Relaxed structures from a DFT study of these cases:
- (cyclopentadienyl)trimethoxohafnium adsorbed on a full inhibitor layer of acetylacetone (enol) (bound by Hacac → C5H7O2* + ½ H2; 2.7 per nm²) on bare Cu(111)
- the reaction HfCp(OMe)3 → Hf(C5H5)(OMe)2* + OMe* (HfCp(OMe)3 = (cyclopentadienyl)trimethoxohafnium) at a full inhibitor layer of acetylacetone (enol) (bound by Hacac → C5H7O2* + ½ H2; 2.7 per nm²) on bare Cu(111)
- the reaction [C5H7O2]* + HfCp(OMe)3 → OMe* + [C5H7O2]Hf(C5H5)(OMe)2* (HfCp(OMe)3 = (cyclopentadienyl)trimethoxohafnium) at a full inhibitor layer of acetylacetone (enol) (bound by Hacac → C5H7O2* + ½ H2; 2.7 per nm²) on bare Cu(111)
- (cyclopentadienyl)trimethoxohafnium adsorbed on a full inhibitor layer of acetylacetone (enol) (bound by Hacac → C5H7O2* + ½ H2; 2.7 per nm²), less one molecule per cell, on bare Cu(111)
- the reaction HfCp(OMe)3 → Hf(C5H5)(OMe)2* + OMe* (HfCp(OMe)3 = (cyclopentadienyl)trimethoxohafnium) at a full inhibitor layer of acetylacetone (enol) (bound by Hacac → C5H7O2* + ½ H2; 2.7 per nm²), less one molecule per cell, on bare Cu(111)

They can include metastable forms and reference structures, such as a clean host or a free molecule. Learned potentials proposed many of the starting structures, and made any amorphous part.

A slab (C23Cu108H35HfO9), relaxed in r2SCAN+rVV10 with the first 54 atoms held:
176
Lattice="13.0813 0 0 -6.5407 11.3288 0 0 0 25" pbc="T T F"
Cu 2.907 0 6
Cu 7.267 0 6
Cu 11.628 0 6
Cu 0.727 1.259 6
Cu 5.087 1.259 6
Cu 9.448 1.259 6
Cu -1.454 2.518 6
Cu 2.907 2.518 6
Cu 7.267 2.518 6
Cu 0.727 3.776 6
Cu 5.087 3.776 6
Cu 9.448 3.776 6
Cu -1.454 5.035 6
Cu 2.907 5.035 6
Cu 7.267 5.035 6
Cu -3.634 6.294 6
Cu 0.727 6.294 6
Cu 5.087 6.294 6
Cu -1.454 7.553 6
Cu 2.907 7.553 6
Cu 7.267 7.553 6
Cu -3.634 8.811 6
Cu 0.727 8.811 6
Cu 5.087 8.811 6
Cu -5.814 10.07 6
Cu -1.453 10.07 6
Cu 2.907 10.07 6
Cu 1.454 0 8.056
Cu 5.814 0 8.056
Cu 10.174 0 8.056
Cu -0.727 1.259 8.056
Cu 3.634 1.259 8.056
Cu 7.994 1.259 8.056
Cu 1.454 2.518 8.056
Cu 5.814 2.518 8.056
Cu 10.174 2.518 8.056
Cu -0.727 3.776 8.056
Cu 3.634 3.776 8.056
Cu 7.994 3.776 8.056
Cu -2.907 5.035 8.056
Cu 1.454 5.035 8.056
Cu 5.814 5.035 8.056
Cu -0.727 6.294 8.056
Cu 3.634 6.294 8.056
Cu 7.994 6.294 8.056
Cu -2.907 7.553 8.056
Cu 1.454 7.553 8.056
Cu 5.814 7.553 8.056
Cu -5.087 8.811 8.056
Cu -0.727 8.811 8.056
Cu 3.634 8.811 8.056
Cu -2.907 10.07 8.056
Cu 1.454 10.07 8.056
Cu 5.814 10.07 8.056
Cu 2.168 1.245 10.102
Cu 6.543 1.247 10.095
Cu 10.895 1.262 10.116
Cu -0.027 2.516 10.114
Cu 4.353 2.5 10.06
Cu 8.718 2.498 10.12
Cu 10.893 3.749 10.12
Cu 2.163 3.771 10.098
Cu 6.543 3.758 10.086
Cu 0.01 5.025 10.097
Cu 4.358 5.039 10.109
Cu 8.715 5.032 10.111
Cu -2.206 6.284 10.102
Cu 2.18 6.284 10.066
Cu 6.524 6.281 10.102
Cu -0.002 7.537 10.078
Cu 4.355 7.542 10.118
Cu 8.717 7.532 10.14
Cu -2.187 8.806 10.095
Cu 2.166 8.793 10.077
Cu 6.534 8.817 10.126
Cu -0.009 10.043 10.112
Cu 4.354 10.035 10.104
Cu -4.38 10.053 10.125
Cu -2.19 11.297 10.092
Cu 2.184 11.327 10.099
Cu 6.542 11.315 10.117
Cu 2.9 0.069 12.125
Cu 0.729 1.253 12.108
Cu 5.085 1.252 12.094
Cu 7.222 2.424 12.136
Cu 2.933 2.522 12.095
Cu 5.046 3.737 12.081
Cu 9.486 3.778 12.11
Cu -1.444 5.04 12.073
Cu 7.219 5.024 12.09
Cu 0.732 6.298 12.14
Cu -1.417 7.525 12.094
Cu 2.842 7.526 12.142
Cu 7.315 7.537 12.099
Cu -3.624 8.759 12.12
Cu 2.875 10.026 12.113
Cu 0.723 11.28 12.124
Cu 5.059 11.281 12.076
Cu 9.423 1.17 12.193
Cu 11.586 2.49 12.222
Cu 0.769 3.819 12.159
Cu 2.893 5.039 12.151
Cu 5.022 6.218 12.19
Cu 0.731 8.771 12.183
Cu 5.016 8.835 12.191
Cu -1.402 10.049 12.159
Cu -5.812 10.09 12.229
Cu -3.609 6.267 12.251
O 5.896 7.509 13.489
O 7.93 3.676 13.604
O -2.992 10.106 13.638
O 0.073 2.599 13.699
O 10.451 1.876 14.057
O 9.202 6.145 14.294
O -5.871 10.279 14.262
H 5.189 4.498 14.654
H -1.414 4.814 14.706
Hf 2.061 6.639 14.692
H 1.217 9.713 14.765
H 6.034 2.4 14.866
C 7.79 3.578 14.892
C 6.264 7.477 14.855
H 3.832 9.253 14.926
C -2.918 10.267 14.922
H 7.508 1.481 14.977
H 2.213 1.906 15.025
C 0.153 2.37 14.967
O 3.331 5.248 15.022
O 0.44 5.651 14.951
H 7.303 7.79 14.973
H -1.015 11.184 14.995
H -1.416 6.539 15.099
H -0.993 9.441 15.101
C 10.863 1.64 15.232
C 7.017 2.385 15.349
C -0.909 5.589 15.3
H 6.16 6.464 15.254
H 1.822 3.57 15.444
C 4.42 4.499 15.44
C 8.918 5.745 15.445
H 5.636 8.159 15.427
C -5.385 10.324 15.415
C 3.08 8.782 15.546
C 1.683 9.026 15.459
C -1.526 10.328 15.453
C 1.503 2.534 15.576
H 4.121 3.461 15.623
H 9.26 0.295 15.656
C -0.932 1.949 15.719
C 8.277 4.518 15.777
C -4.009 10.366 15.761
C 9.908 0.986 16.192
H -3.419 7.594 16.243
H 5.715 10.416 16.241
H 6.902 2.334 16.431
H 4.858 4.91 16.359
H -1.014 5.329 16.361
C 1.037 8.201 16.402
H -1.474 10.4 16.539
H 9.281 1.756 16.649
H 1.523 2.267 16.632
C -3.84 6.659 16.608
C 3.288 7.817 16.556
H -0.028 8.118 16.562
C 6.739 10.3 16.587
H -0.751 1.747 16.766
H 8.094 4.34 16.831
H -3.79 10.463 16.818
H 4.235 7.391 16.851
H 10.428 0.456 16.99
C 2.025 7.439 17.069
H 6.836 9.344 17.111
H 8.335 6.873 17.182
H -3.137 6.177 17.292
H -6.102 11.085 17.305
H 1.846 6.687 17.823

A slab (C23Cu108H35HfO9), relaxed in r2SCAN+rVV10 with the first 54 atoms held:
176
Lattice="13.0813 0 0 -6.5407 11.3288 0 0 0 25" pbc="T T F"
Cu 2.907 0 6
Cu 7.267 0 6
Cu 11.628 0 6
Cu 0.727 1.259 6
Cu 5.087 1.259 6
Cu 9.448 1.259 6
Cu -1.454 2.518 6
Cu 2.907 2.518 6
Cu 7.267 2.518 6
Cu 0.727 3.776 6
Cu 5.087 3.776 6
Cu 9.448 3.776 6
Cu -1.454 5.035 6
Cu 2.907 5.035 6
Cu 7.267 5.035 6
Cu -3.634 6.294 6
Cu 0.727 6.294 6
Cu 5.087 6.294 6
Cu -1.454 7.553 6
Cu 2.907 7.553 6
Cu 7.267 7.553 6
Cu -3.634 8.811 6
Cu 0.727 8.811 6
Cu 5.087 8.811 6
Cu -5.814 10.07 6
Cu -1.453 10.07 6
Cu 2.907 10.07 6
Cu 1.454 0 8.056
Cu 5.814 0 8.056
Cu 10.174 0 8.056
Cu -0.727 1.259 8.056
Cu 3.634 1.259 8.056
Cu 7.994 1.259 8.056
Cu 1.454 2.518 8.056
Cu 5.814 2.518 8.056
Cu 10.174 2.518 8.056
Cu -0.727 3.776 8.056
Cu 3.634 3.776 8.056
Cu 7.994 3.776 8.056
Cu -2.907 5.035 8.056
Cu 1.454 5.035 8.056
Cu 5.814 5.035 8.056
Cu -0.727 6.294 8.056
Cu 3.634 6.294 8.056
Cu 7.994 6.294 8.056
Cu -2.907 7.553 8.056
Cu 1.454 7.553 8.056
Cu 5.814 7.553 8.056
Cu -5.087 8.811 8.056
Cu -0.727 8.811 8.056
Cu 3.634 8.811 8.056
Cu -2.907 10.07 8.056
Cu 1.454 10.07 8.056
Cu 5.814 10.07 8.056
Cu 2.168 1.243 10.105
Cu 6.543 1.252 10.096
Cu 10.901 1.264 10.121
Cu -0.026 2.515 10.118
Cu 4.359 2.503 10.061
Cu 8.72 2.498 10.115
Cu 10.893 3.746 10.126
Cu 2.167 3.771 10.093
Cu 6.555 3.772 10.112
Cu 0.011 5.024 10.101
Cu 4.362 5.039 10.104
Cu 8.706 5.033 10.132
Cu -2.209 6.281 10.102
Cu 2.173 6.286 10.069
Cu 6.523 6.272 10.11
Cu 0.002 7.534 10.083
Cu 4.352 7.527 10.097
Cu 8.715 7.531 10.143
Cu -2.191 8.805 10.098
Cu 2.168 8.794 10.074
Cu 6.546 8.812 10.118
Cu -0.016 10.045 10.108
Cu -4.377 10.057 10.128
Cu 4.346 10.055 10.068
Cu -2.192 11.3 10.096
Cu 2.178 11.323 10.096
Cu 6.542 11.315 10.117
Cu 2.895 0.065 12.134
Cu 0.725 1.236 12.109
Cu 5.085 1.25 12.1
Cu 7.222 2.425 12.143
Cu 2.938 2.524 12.091
Cu 5.047 3.739 12.076
Cu 0.777 3.817 12.15
Cu 9.495 3.77 12.116
Cu -1.43 5.028 12.074
Cu 2.903 5.044 12.128
Cu -1.414 7.526 12.087
Cu 2.864 7.541 12.148
Cu 7.26 7.573 12.111
Cu -3.637 8.754 12.125
Cu 5.012 8.809 12.085
Cu 2.878 10.025 12.114
Cu 0.72 11.28 12.123
Cu 5.052 11.265 12.079
Cu 9.425 1.165 12.168
Cu 7.222 5.033 12.164
Cu 0.74 6.298 12.159
Cu 4.99 6.297 12.225
Cu 0.733 8.775 12.163
Cu -1.405 10.047 12.163
Cu 7.241 10.064 12.233
Cu 11.585 2.474 12.253
Cu -3.59 6.268 12.25
O 8.033 3.579 13.614
O 6.482 6.486 13.58
O -2.995 10.086 13.638
O 0.163 2.564 13.687
O 10.572 1.834 14.127
O 9.422 6.019 14.287
O -5.872 10.234 14.255
H 5.42 4.505 14.691
H -1.159 4.795 14.656
Hf 2.317 6.668 14.683
C 6.487 7.13 14.835
H 5.782 7.969 14.835
H 1.259 9.683 14.785
H 2.357 1.851 14.938
C 0.298 2.316 14.949
H 6.165 2.317 14.919
C 7.934 3.482 14.904
O 0.674 5.689 14.856
H 3.908 9.41 14.875
C -2.929 10.107 14.935
H 7.638 1.389 15.011
O 3.561 5.266 15.041
H 7.482 7.532 15.05
H -1.202 6.508 15.091
H -1.041 9.179 15.063
H -0.983 10.926 15.106
C 11.015 1.603 15.288
H 1.983 3.525 15.342
C -0.658 5.572 15.251
C 7.157 2.299 15.383
H 4.243 3.372 15.396
C 4.591 4.41 15.404
C 9.141 5.617 15.437
C -5.4 10.167 15.413
C 1.668 2.491 15.504
C 3.206 8.884 15.508
C 1.794 9.032 15.463
C -1.542 10.06 15.48
H 6.214 6.427 15.63
C -0.754 1.879 15.735
H 9.4 0.298 15.799
C 8.469 4.408 15.775
C -4.026 10.15 15.772
H -3.134 7.436 16.246
H 5.692 10.246 16.215
C 10.073 0.997 16.293
H -0.715 5.283 16.308
H 4.965 4.648 16.409
C 1.235 8.163 16.422
H 7.062 2.256 16.468
C 3.512 7.933 16.505
H 1.729 2.241 16.563
C -3.566 6.504 16.607
H 0.184 8.01 16.613
H -1.505 10.037 16.569
C 6.704 10.058 16.562
H 9.469 1.795 16.733
H -0.536 1.667 16.773
H 8.31 4.231 16.833
H 4.497 7.58 16.768
H -3.815 10.134 16.835
H 6.755 9.048 16.984
H 10.602 0.488 17.098
C 2.294 7.468 17.055
H 8.63 6.729 17.207
H -2.855 5.995 17.263
H -6.124 10.754 17.364
H 2.19 6.706 17.814
